Computed values

crystal, symmetry, system, functional, result
Al5PtMoNb, "Pmm2, orthorhombic", -, PBEsol+DMFT, long-time d-shell moment in the paramagnet (maximum over sites) 0.122 Bohr magnetons; largest instantaneous d-shell moment m_inst 1.735 Bohr magnetons; quasiparticle mass enhancement 1.083
Nb2VAu2, I4/mmm, -, PET-OMAD-S (machine-learned potential), V/N 16.4 Å^3/atom
TiCo2NiSi2, Pmn21, "(100) surface, 3.6 Å film", HSE06, ionization potential 4.05 eV
Al3Ru2, "I4/mmm, tetragonal", "Ti(Al) (next to 6 Al and 8 Ru), 1 out of 15", HSE06, electronic DOS in a window of about ±0.4 eV centered on the Fermi energy 0.213 states/eV per atom
Sn3Ge4S3Te4, "Cm, monoclinic", -, BEEF-vdW, calculated maximum bandgap in the neighbourhood of the Fermi energy 0.452 eV; calculated electronic gap between occupied and empty levels 0.452 eV
AgPd3 (111), "Pm-3m, cubic", 11.3 Å slab, r2SCAN, WF 5.05 eV
Ru2NiAl2, I4mm, -, PBEsol, calculated bandgap 0.00 eV
NaAlI4, I-4, "(100) surface, 17.8 Å film", HISS+SOC, calculated bandgap 5.08 eV